crystal  case  method  remark  change in adsorption energy relative to the clean surface (positive = weaker binding) [eV]
CH3OH coadsorbed with acac on Ru(0001) (acac preadsorbed at 2.5 nm⁻²)  1.59 nm² cell, acac: acetylacetonate  rev-vdW-DF2  this method missed its lab check on clean surfaces; the clean surface's cell may differ in width  -0.08